Calculated properties

Q: What does HSE06 give for a Pt_Li center in ferroelectric LiTaO3 (remark: spin-orbit coupling matters here, and is left out; less sure for a partly filled d or f shell; a charge may not be stable; an unsure finite-size correction; the carriers may be the host's own; the host's gap is unsure)?
A: The transition level above valence band (+6/+5) is 0.20 eV and the transition level below conduction band (+6/+5) is 5.23 eV.

Task: estimate the DD-r2SCAN result for P_Si–v_Si in α-quartz SiO2 (net spin 1 μB at charge -2 and 0 μB at charge -3, in a metastable form at charge -3) (remark: one charge is never the lowest (negative U); an unsure charge correction).
Answer: transition level above valence band (-2/-3) 7.15 eV and transition level below conduction band (-2/-3) 3.43 eV

Task: estimate the r2SCAN+rVV10 + spin-orbit coupling result for an adatom of Ni on free-standing monolayer GeSe (puckered) (remark: the same atoms are lower as another defect; such values missed their lab check).
Answer: transition level above valence band (+1/0) 0.06 eV, transition level below conduction band (+1/0) 1.51 eV, transition level relative to the vacuum level (+1/0) -4.91 eV, transition level above valence band (0/-1) 1.05 eV, transition level below conduction band (0/-1) 0.52 eV and transition level relative to the vacuum level (0/-1) -3.92 eV

Task: estimate the HSE06 result for an Au_Ge center in rutile GeO2 (P42/mnm, tetragonal) (net spin 1 μB at charge 0 and 2 μB at charge -1).
Answer: transition level above valence band (0/-1) 2.67 eV and transition level below conduction band (0/-1) 1.10 eV

Q: What does HSE06 give for an Ir_Cd center in cubic ordered Mg0.75Cd0.25Te (P-43m, cubic) (an ordered alloy) (remark: spin-orbit coupling matters here, and is left out; less sure for a partly filled d or f shell; a charge may not be stable; the host's gap may be too narrow)?
A: The transition level above valence band (+2/+1) is 0.13 eV and the transition level below conduction band (+2/+1) is 2.62 eV.

Task: estimate the DD-RSH-CAM result for interstitial Ru in MgAl2O4 spinel (Fd-3m) (remark: a lower state may be missing; less sure for a partly filled d or f shell; the host's gap may be too wide; this method missed its lab check).
Answer: transition level above valence band (+3/+2) 3.80 eV, transition level below conduction band (+3/+2) 5.44 eV, transition level above valence band (+2/+1) 6.40 eV, transition level below conduction band (+2/+1) 2.83 eV, transition level above valence band (-1/-2) 8.11 eV and transition level below conduction band (-1/-2) 1.13 eV

Task: estimate the r²SCAN result for Ga on Al's site next to Hf on Al's site in wurtzite AlN (P63mc) (in its lowest form at each charge) (remark: not checked against measurements).
Answer: transition level above valence band (+1/0) 4.32 eV, pressure coefficient of the transition level's height above the valence band (+1/0) 10 meV/GPa and pressure coefficient of the transition level's depth below the conduction band (+1/0) 32 meV/GPa

Q: What does DD-RSH-CAM give for Nb on Sb's site in stibnite Sb2S3 (Pnma) (on the 4c site with 5 S neighbours at a mean 2.70 Å) (remark: less sure for a partly filled d or f shell; a charge may not be stable; the carriers may be the host's own)?
A: The transition level above valence band (-2/-4) is 1.63 eV and the transition level below conduction band (-2/-4) is 0.18 eV.

Task: estimate the G0W0 from r2SCAN + r2SCAN+rVV10 relaxation energies result for Ba on Hf's site in 1T-HfS2 (P-3m1) (remark: not converged with the cell's size; a charge may not be stable; a lower state may be missing; not checked against measurements).
Answer: transition level above valence band (-1/-2) 1.62 eV

Task: estimate the HSE06 result for a Mo_i center in corundum (Al2O3) (net spin 1 μB at charge +1 and 0 μB at charge 0).
Answer: transition level above valence band (+1/0) 6.00 eV and transition level below conduction band (+1/0) 2.12 eV

Q: What does r2SCAN+rVV10 give for an adatom of N on free-standing monolayer MoSi2N4 (remark: such values missed their lab check)?
A: The transition level above valence band (+1/0) is -0.18 eV, the transition level below conduction band (+1/0) is 2.09 eV, the transition level relative to the vacuum level (+1/0) is -5.66 eV, the transition level above valence band (0/-1) is 0.85 eV, the transition level below conduction band (0/-1) is 1.06 eV and the transition level relative to the vacuum level (0/-1) is -4.63 eV.

Q: What does r2SCAN+rVV10 with HSE06 band edges give for a Sn_Se center in antimonselite (Sb2Se3) (on the 4c site with 3 Sb neighbours at a mean 2.87 Å) (remark: a lower state may be missing)?
A: The transition level above valence band (0/-2) is 1.11 eV and the transition level below conduction band (0/-2) is 0.30 eV.